Hg3CdS4 in No. 38 | TM | formation energy referenced to the P42/mnm phases of HgS and CdS 2.944 meV atom⁻¹
HgCd3S4 in No. 38 | DFT-LDA (remark: doubtful: it includes the strain energy of another functional's geometry) | formation energy referenced to the P42/mnm phases of HgS and CdS 3.146 meV atom⁻¹